First-principles data

| compound | space group | system | functional | result |
|---|---|---|---|---|
| NbS2Cl2 | #12 | - | r2SCAN+D4 | mean fractional phonon linewidth ⟨Γ/ω⟩ at T = 300 K from vdW-corrected r²SCAN 1.0 %; lattice thermal conductivity anisotropy κ_max/κ_min at 300 K (dispersion-corrected r2SCAN) 14.6; Λ50 at 300 K (phonon BTE, r2SCAN) 54.1 nm; directionally averaged lattice thermal conductivity κl at 300 K for a monoisotopic composition (Peierls–Boltzmann equation, r2SCAN) 6.93 W/m·K; largest principal value of the lattice thermal conductivity tensor at 300 K from r²SCAN with van der Waals interactions 12.0 W/m·K; four-phonon scattering fraction for heat-carrying modes at 300 K from the Boltzmann transport equation with r2SCAN 6 % |
| CsPdCl3 | #72 | temperature: 300 | Boltzmann equation in r2SCAN+rVV10 | mean fractional phonon linewidth ⟨Γ/ω⟩ at T = 300 K from vdW-corrected r²SCAN 11.1 % |